DFT results

At the r²SCAN level, TiVO4 [Cmmm] shows a calculated energy band gap of 0.00 eV. According to LDA, orthorhombic Hf₆Co₄Cu₅Au [Amm2, #38] (at 4 GPa) has a calculated energy band gap of 0.00 eV. According to LDA, monoclinic C₈H₂₄Ga₂N₂ [P2₁/c, #14] has a calculated energy band gap of 4.62 eV. At the HSE06 level, tetragonal InGa₄PSb₄ [I4̄, #82] (on the lattice of InAl4PSb4) shows a calculated energy band gap of 0.80 eV.